Simulation summary

## cyclo[CH2CH2CH2CH2CH2CH] adsorbed on Si-terminated hexagonal MoSi2(10-11)
rev-vdW-DF2 results
net Bader charge on the adsorbate: -0.59 e
work function change on adsorption (one adsorbate per 1.07 nm²): -0.53 eV
highest harmonic wavenumber of the adsorbate: 2964 cm-1

## amorphous In-Ga-Zn oxide (In:Ga:Zn = 1:1:2), O atom (bonded to 1 Ga and 2 Zn; 3.43 Å from the defect) at an O vacancy holding one H (charge -1; as H on metal; the missing O was bonded to 2 In and 2 Zn; nearest metals In at 1.7 Å, Zn at 1.9 Å, Zn at 2.0 Å, Zn at 2.6 Å and Zn at 3.3 Å)
r2SCAN meta-GGA results
remark: not checked against measurements; a learned potential made the glass; it may ionize in a larger cell; metals trap two of the electrons, and in HSE06 such forms are almost never as stable as charge +1; includes a lasting rearrangement of the glass; without the cell's charged background, about 0.2 eV higher per unit of positive charge; with the core hole its sign may differ
initial-state O 1s binding-energy shift (relative to its element's mean in the defect-free film): -0.73 eV
initial-state O 1s binding-energy shift (relative to the same atom without the defect): -0.33 eV

## single Ag atom on a free-standing 1H-MoS2 sheet one layer thick, with one S vacancy on its upper face, stretched 4% biaxially
r2SCAN+rVV10 results
remark: this method missed its lab check
binding energy (at its deepest site, against the free atom, positive if bound): 3.06 eV
energy relative to the free atom (at the transition state for passing through): 0.80 eV
energy relative to bulk Ag (at its deepest site): 0.10 eV
energy relative to bulk Ag (at the transition state for passing through): 3.96 eV
energy relative to an adatom on the pristine sheet (at its deepest site): -1.94 eV
energy relative to an adatom on the pristine sheet (at the transition state for passing through): 1.92 eV

## alpha-aluminum oxide [R-3c, #167], Co(i) center, net magnetization 0 μB (q = -1), 1 μB (q = -2)
r2SCAN meta-GGA results
remark: one charge would lose its carrier to a band
mass-weighted displacement ΔQ between the charge states (-1/-2): 7.93 amu^½ Å
largest displacement of an atom between the charge states (-1/-2): 0.84 Å

## Mo [Im-3m]
RPBE results
cohesive energy: 5.65 eV/atom
lab value: cohesive energy = 6.81 eV per atom (0 K)

## O vacancy with one H inside, in amorphous InGaO (cation ratio In:Ga = 2:1), mean over 7 sites in a 2 In + 1 Ga environment
HSE06 hybrid DFT results
remark: a learned potential made the glass; not checked against measurements; in r2SCAN it would probably ionise first at some sites
lowest single-hop barrier (charge +1, H moves among the metals): 1.95 eV

## FNO/α-cristobalite SiO2(101), single-silanol density 4.9 nm⁻², adsorbed without dissociation, 0.61/nm²
r2SCAN+rVV10 results
shortest hydrogen bond (O-H···F, from the surface's H to the acceptor): 1.73 Å
largest change in F-N bond length on adsorption: 0.178 Å
largest change in N-O bond length on adsorption: -0.024 Å

## wurtzite aluminum nitride, P(Al) center, lowest-energy structure taken separately for each charge
HSE06 hybrid DFT results
remark: not checked against measurements
change in formation energy at a hydrostatic volume change of -1.5% (charge -2, Fermi level at the valence band top): 222 meV
change in formation energy at a hydrostatic volume change of +1.5% (charge -2, Fermi level at the valence band top): -225 meV
change in formation energy at -2% biaxial strain in the (001) plane (charge -2, Fermi level at the valence band top): 501 meV
change in formation energy at +2% biaxial strain in the (001) plane (charge -2, Fermi level at the valence band top): -630 meV
change in formation energy at -1% strain under uniaxial stress along [100] in the most favourable orientation (charge -2, Fermi level at the valence band top): 38 meV
change in formation energy at +1% strain under uniaxial stress along [100] in the most favourable orientation (charge -2, Fermi level at the valence band top): -147 meV

## T-phase (P42/nmc) HfO2 (112) film with 8 layers of metal ions and vacuum on both sides, hkl in the 3.6 × 3.6 × 5.2 Å cell setting, 1 NH3/36 Å² adsorbed on each face
LDA on r2SCAN+rVV10 geometries results
remark: not checked against measurements
energy of the crystal that it was cut from relative to the bulk monoclinic (P21/c) phase: 114.6 meV per cation

## clean TiN(100), reaction RuO4 → RuO4* (between the inhibitors) at a full inhibitor layer of acetylacetone (enol) (bound by Hacac → C5H7O2* + ½ H2; 3.4 per nm²), supercell area of 1.78 nm²
r2SCAN+rVV10 results
remark: not checked against measurements; other bonds change too
reaction energy (from the separated reactants to the adsorbed products): -3.72 eV

## Si-terminated NiSi2(111) surface with one Si atom at 3.0 Å depth replaced by Pt
rev-vdW-DF2 results
height of Pt above the clean surface's top atoms: -2.91 Å
displacement of Pt from the lattice site: 0.13 Å
distance from Pt to the nearest Si: 2.54 Å
distance from Pt to the nearest Ni: 2.57 Å
Bader charge of Pt: -0.88 e
largest displacement of a host atom: 0.44 Å

## the aqueous cleavage of the Si-Ge bond of Si(GeH3)2F-GeH3 (a cluster model of SiGe) by water, 3 further explicit waters, in pure water, associative path
ωB97M-V/C-PCM//B3LYP-D4 results
remark: this method missed its lab check; the change with temperature is unreliable; ωB97M-V's barriers for Ge and SiGe are far above those from measured etch rates
log10 of the Eyring rate per bond in s⁻¹ (80 °C, in pure water): -2.4
log10 of the Eyring rate per bond in s⁻¹ (160 °C, in pure water): -1.1